Simulation summary

| Crystal | Space group | Method | Average DOS within approximately ±0.2 eV of the Fermi level [states/eV per atom] |
|---|---|---|---|
| Ir2TaV5 | P-4m2 | DFT-r2SCAN | 0.540 |